Computed values

Q: What does r2SCAN meta-GGA give for Sr2Pt2Al in #43?
A: The shortest Pt–Al bond length is 2.53 Å and the shortest Sr–Pt bond length is 3.13 Å.

Task: estimate the r2SCAN+U result for MgGaVO4 in #74.
Answer: energy offset ΔE to the next same-spin valence band 0.00 eV

Q: What does r2SCAN+U give for Bi2NiSbO8 in Cmmm?
A: The mean atomic volume is 12.8 Å3/atom.

Q: What does r2SCAN meta-GGA give for Sc2SbS in R3m?
A: The ρλ along the worst axis is 42.6 ×10⁻¹⁶ Ω m².

Task: estimate the r2SCAN meta-GGA result for BaRh2Zn in R3m.
Answer: N(E_F) 0.85 per eV per atom

Task: estimate the r2SCAN+rVV10 result for 4Hc-tantalum diselenide.
Answer: N(E_F) 0.45 per eV per atom

Task: estimate the r2SCAN meta-GGA result for BaRh in #62.
Answer: average interband ε₂ between 800 and 2500 nm 21

Task: estimate the r2SCAN meta-GGA result for Hf4NiCu in #123.
Answer: mean atomic volume 18.1 Å3/atom